DFT results

Calculations on the (001) surface of Sc2AlN3 (space group Immm) (13.9 Å film) with DFT (PBE) yield a mean distance to the nearest neighbour of 2.108 Å, a distance between the film's outermost nuclei of 12.09 Å and a shortest distance between two atoms of 1.978 Å.